Computed values

Q: What does PBE give for the (100) surface of ZrFePdSi2 (space group I-4m2) (7.7 Å film) (remark: doubtful)?
A: The E_vac − EF is 4.33 eV.

Q: What does vdW-DF-C09 give for the (10-10) facet of L1₁-ordered PtCu (6.3 Å thick film)?
A: The E_vac − EF is 5.28 eV.

Task: estimate the HSE06@PBE result for a two-dimensional crystal of ordered W0.5Mo0.5Te2 (space group Pmma) (3 monolayers).
Answer: calculated lowest direct bandgap 1.380 eV

Q: What does r2SCAN+D3(BJ) give for WMoSe3Te (space group P3m1)?
A: The calculated widest DOS gap near the Fermi level EF is 0.692 eV and the calculated gap between the highest occupied and lowest unoccupied levels is 0.692 eV.